First-principles data

Calculations on a tungsten atom occupying a gallium lattice site (WGa) in alpha-gallium mononitride (charge +1, spin 1, about C3v symmetry, nucleus: Ga with 4 N at 1.93 to 1.98 Å, 3.24 Å from the atom with the most spin, mean of 6 alike) with DD-PBE0 on HSE06 geometries (remark: the isotropic part lacks core polarization) yield an isotropic ⁶⁹Ga hyperfine coupling a of 57.3 MHz and an axial ⁶⁹Ga hyperfine coupling b (A∥ = a + 2b) of 2.70 MHz.